Within rev-vdW-DF2, atomic B adsorbed on Mo(321) is found to have a shortest bond from adsorbate B to surface Mo of 2.15 Å.